HSE06+D3 predicts that SbTeBr (space group P3m1, trigonal) has a D_calc of 5.464 g/cm³, an average distance from each atom to its closest neighbor of 2.971 angstrom, a lattice parameter a of 4.174 angstrom, a unit cell dimension c of 6.631 angstrom and a Te-site bond length averaged over the 3 nearest neighbours of 2.945 angstrom.

DFT (r2SCAN) gives LaLuSb2 (space group P4/mmm) a D_calc of 7.250 g/cm³, an average distance from each atom to its closest neighbor of 3.168 angstrom, a lattice parameter a of 4.489 angstrom, a unit cell dimension c of 6.336 angstrom and a Sb-site bond length averaged over the 6 nearest neighbours of 3.172 angstrom.

DFT (r2SCAN) gives LiAu4 (space group Immm) a D_calc of 15.69 g/cm³, an average distance from each atom to its closest neighbor of 2.775 angstrom, a lattice parameter a of 2.795 angstrom, a b-axis lattice constant of 4.162 angstrom, a unit cell dimension c of 14.47 angstrom and a Li-site bond length averaged over the 12 nearest neighbours of 2.846 angstrom.

DFT (r2SCAN) gives YGaS3 (space group Pnma, orthorhombic) a D_calc of 4.263 g/cm³, an average distance from each atom to its closest neighbor of 2.473 angstrom, a lattice parameter a of 6.935 angstrom, a b-axis lattice constant of 9.105 angstrom, a unit cell dimension c of 6.287 angstrom and an average first-shell bond length around the S site of 2.536 angstrom.

DFT (r2SCAN) gives FeIn3 (space group P42/mnm, tetragonal) (remark: doubtful: a missing or small moment may come from starting with too little spin, or none) a D_calc of 7.985 g/cm³, an average distance from each atom to its closest neighbor of 2.605 angstrom, a lattice parameter a of 6.820 angstrom, a unit cell dimension c of 7.160 angstrom and a Fe-site bond length averaged over the 9 nearest neighbours of 2.693 angstrom.

DFT (PBEsol) gives Sc4SbTe3 (space group P2/c, monoclinic) a D_calc of 5.786 g/cm³, an average distance from each atom to its closest neighbor of 2.871 angstrom, a lattice parameter a of 7.128 angstrom, a b-axis lattice constant of 8.204 angstrom, a unit cell dimension c of 7.122 angstrom and a conventional unit-cell parameter β of 109.4 degrees.

DFT (r2SCAN) predicts that Mg3Zn5S6Te2 (space group P3m1) has a D_calc of 3.831 g/cm³, an average distance from each atom to its closest neighbor of 2.402 angstrom, a lattice parameter a of 4.022 angstrom, a unit cell dimension c of 26.21 angstrom and a Mg-site bond length averaged over the 4 nearest neighbours of 2.480 angstrom.

DFT (r2SCAN) predicts that CuAgGa2Se4 (space group Fmm2, orthorhombic) has a D_calc of 5.584 g/cm³ and an average distance from each atom to its closest neighbor of 2.442 angstrom.

DFT (PBEsol) gives Zr2CrHf2Mn (space group Cmcm) a D_calc of 9.951 g/cm³, an average distance from each atom to its closest neighbor of 2.634 angstrom, a lattice parameter a of 5.900 angstrom, a b-axis lattice constant of 8.537 angstrom, a unit cell dimension c of 8.566 angstrom and a Hf-site bond length averaged over the 12 nearest neighbours of 2.920 angstrom.

DFT (PBEsol) gives Ba2IrPtO6 (space group Fm-3m) a D_calc of 9.512 g/cm³, an average distance from each atom to its closest neighbor of 2.176 angstrom and a lattice parameter a of 8.089 angstrom.

r²SCAN+rVV10 predicts that CoPtBr6 (space group C2/m, monoclinic) (spins alternating (010) planes) has a D_calc of 5.435 g/cm³ and an average distance from each atom to its closest neighbor of 2.493 angstrom.

DFT (PBEsol) gives Co2Pd2Pt3 (space group Imm2, orthorhombic) a D_calc of 15.74 g/cm³, an average distance from each atom to its closest neighbor of 2.635 angstrom, a lattice parameter a of 2.696 angstrom, a b-axis lattice constant of 3.764 angstrom, a unit cell dimension c of 19.05 angstrom and a Pt-site bond length averaged over the 12 nearest neighbours of 2.702 angstrom.

DFT (r2SCAN) gives LiYbRhSb (space group F-43m, cubic) a D_calc of 9.306 g/cm³, an average distance from each atom to its closest neighbor of 2.862 angstrom, a lattice parameter a of 6.610 angstrom and an Yb-site bond length averaged over the 8 nearest neighbours of 2.862 angstrom.

DFT (PBEsol) predicts that Ti3Pt2Cu2Al (space group Pmm2, orthorhombic) has a D_calc of 9.743 g/cm³, an average distance from each atom to its closest neighbor of 2.555 angstrom, a lattice parameter a of 4.426 angstrom, a b-axis lattice constant of 4.494 angstrom, a unit cell dimension c of 5.894 angstrom and a Pt-site bond length averaged over the 14 nearest neighbours of 2.834 angstrom.

DFT (PBEsol) gives Ni2PdIn2 (space group P3m1, trigonal) a D_calc of 9.332 g/cm³, an average distance from each atom to its closest neighbor of 2.532 angstrom, a lattice parameter a of 4.230 angstrom, a unit cell dimension c of 5.206 angstrom and a Pd-site bond length averaged over the 11 nearest neighbours of 2.768 angstrom.

DFT (PBEsol) predicts that SrCa6 (space group R-3, rhombohedral) has a D_calc of 1.865 g/cm³, an average distance from each atom to its closest neighbor of 3.741 angstrom, a lattice parameter a of 16.35 angstrom, a unit cell dimension c of 3.786 angstrom and a Sr-site bond length averaged over the 8 nearest neighbours of 3.833 angstrom.

DFT (PBEsol) predicts that NaAlS2 (space group P-3m1, trigonal) has a D_calc of 2.656 g/cm³, an average distance from each atom to its closest neighbor of 2.535 angstrom, a lattice parameter a of 3.530 angstrom, a unit cell dimension c of 6.612 angstrom and a S-site bond length averaged over the 3 nearest neighbours of 2.433 angstrom.

DFT (r2SCAN) predicts that WRu3 (space group Pm-3m, cubic) has a D_calc of 14.36 g/cm³, an average distance from each atom to its closest neighbor of 2.710 angstrom, a lattice parameter a of 3.833 angstrom and a Ru-site bond length averaged over the 12 nearest neighbours of 2.710 angstrom.

DFT (PBEsol) gives Pt4Co2PdNi (space group Amm2, orthorhombic) a D_calc of 16.38 g/cm³, an average distance from each atom to its closest neighbor of 2.622 angstrom, a lattice parameter a of 4.356 angstrom, a b-axis lattice constant of 5.383 angstrom, a unit cell dimension c of 9.191 angstrom and a Pt-site bond length averaged over the 12 nearest neighbours of 2.675 angstrom.

DFT (r2SCAN) predicts that ScSiGe (space group Cmcm, orthorhombic) has a D_calc of 4.585 g/cm³, an average distance from each atom to its closest neighbor of 2.721 angstrom, a lattice parameter a of 3.719 angstrom, a b-axis lattice constant of 10.26 angstrom, a unit cell dimension c of 5.529 angstrom and a Si-site bond length averaged over the 12 nearest neighbours of 2.911 angstrom.

DFT (r2SCAN) predicts that AuInSn4 (space group I-4m2, tetragonal) has a D_calc of 8.355 g/cm³, an average distance from each atom to its closest neighbor of 2.897 angstrom, a lattice parameter a of 5.752 angstrom, a unit cell dimension c of 9.451 angstrom and an In-site bond length averaged over the 6 nearest neighbours of 2.991 angstrom.

DFT (r2SCAN) predicts that ScGaSi2 (space group P-3m1, trigonal) has a D_calc of 4.001 g/cm³, an average distance from each atom to its closest neighbor of 2.526 angstrom, a lattice parameter a of 4.123 angstrom, a unit cell dimension c of 9.636 angstrom and a Ga-site bond length averaged over the 4 nearest neighbours of 2.443 angstrom.

DFT (PBEsol) predicts that RuPt3GeSi3 (space group R3, rhombohedral) has a D_calc of 12.34 g/cm³, an average distance from each atom to its closest neighbor of 2.475 angstrom, a lattice parameter a of 6.833 angstrom, a unit cell dimension c of 8.417 angstrom and a Pt-site bond length averaged over the 13 nearest neighbours of 2.799 angstrom.

DFT (r2SCAN) gives CuCPS (space group R3m, rhombohedral) (R3m order with 55% unlike pairs) a D_calc of 2.869 g/cm³, an average distance from each atom to its closest neighbor of 1.760 angstrom, a lattice parameter a of 7.860 angstrom and a unit cell dimension c of 17.99 angstrom.

hybrid DFT (HSE06) predicts that Ag2B2S2TeSe (space group C2, monoclinic) has a D_calc of 5.699 g/cm³, an average distance from each atom to its closest neighbor of 2.150 angstrom, a lattice parameter a of 10.33 angstrom, a b-axis lattice constant of 5.489 angstrom, a unit cell dimension c of 6.100 angstrom and a conventional unit-cell parameter β of 121.1 degrees.

r²SCAN+D3(BJ) gives RuSe2 (space group P-3m1) a D_calc of 7.444 g/cm³, an average distance from each atom to its closest neighbor of 2.478 angstrom, a lattice parameter a of 3.551 angstrom, a unit cell dimension c of 5.291 angstrom and a shortest Ru–X distance (X any atom) of 2.478 angstrom. In the lab, RuSe2 (pyrite, Pa-3) shows a density of 8.25 g/cm³.

hybrid DFT (HSE06) predicts that Mn5HgS4Se2 (space group P3m1, trigonal) has a D_calc of 4.297 g/cm³, an average distance from each atom to its closest neighbor of 2.481 angstrom, a lattice parameter a of 4.130 angstrom, a unit cell dimension c of 19.92 angstrom and a Mn-site bond length averaged over the 4 nearest neighbours of 2.505 angstrom.

DFT (r2SCAN) gives L12 Cu3Ag (space group Pm-3m, cubic) a D_calc of 9.549 g/cm³, an average distance from each atom to its closest neighbor of 2.638 angstrom, a lattice parameter a of 3.730 angstrom and a Cu-site bond length averaged over the 12 nearest neighbours of 2.638 angstrom.

DFT (PBEsol) gives MgPtGa (space group I4mm, tetragonal) a D_calc of 10.24 g/cm³, an average distance from each atom to its closest neighbor of 2.687 angstrom, a lattice parameter a of 3.314 angstrom, a unit cell dimension c of 8.541 angstrom and a Pt-site bond length averaged over the 14 nearest neighbours of 2.912 angstrom.

HSE06+D3 predicts that BPH5Br (space group Cmc21, orthorhombic) has a D_calc of 1.803 g/cm³, an average distance from each atom to its closest neighbor of 1.407 angstrom, a lattice parameter a of 7.734 angstrom, a b-axis lattice constant of 6.555 angstrom, a unit cell dimension c of 9.211 angstrom and a P-site bond length averaged over the 3 nearest neighbours of 1.401 angstrom.

DFT (r2SCAN) predicts that Al2Ga2N3As (space group P3m1, trigonal) has a D_calc of 4.804 g/cm³, an average distance from each atom to its closest neighbor of 1.971 angstrom, a lattice parameter a of 3.330 angstrom, a unit cell dimension c of 11.17 angstrom and a N-site bond length averaged over the 4 nearest neighbours of 1.983 angstrom.

HSE06+D3 gives CS2 (space group Pnma, orthorhombic) a D_calc of 1.417 g/cm³, an average distance from each atom to its closest neighbor of 1.542 angstrom, a lattice parameter a of 8.958 angstrom, a b-axis lattice constant of 6.862 angstrom, a unit cell dimension c of 5.807 angstrom and an average first-shell bond length around the S site of 1.542 angstrom. Experiment gives CS2 (phase not stated) a density of 1.5539 g/cm³ (157.5 K).